DFT results

compound & space group & system & method & remark & result \\
\hline
Cr₂Tl(100) surface & I4/mmm & 6.1-Å-thick slab & DFT-PBE & doubtful: it includes the strain energy of another functional's geometry & surface energy per unit area 0.78 J/m^2 \\
AgP₂VSe₆ & C2 & 2D form, N = 2 layers & DFT-PBE & - & magnetic moment per atom 0.20 μB/atom \\
Sn₂GeSi & R3̄m & - & GFN1-xTB (tight binding) & - & modulus of rigidity (Hill average) 17.38 GPa; Young's modulus (Voigt–Reuss–Hill average) 46.84 GPa; elastic stiffness constant C11 68.34 GPa; elastic stiffness constant C12 36.00 GPa; elastic stiffness constant C13 39.19 GPa; elastic stiffness constant C33 103.7 GPa \\
InAl₂N₃(110) surface & Cmc2₁ & 14.7-Å-thick slab & PBE0@PBE & - & ionisation energy 6.61 eV \\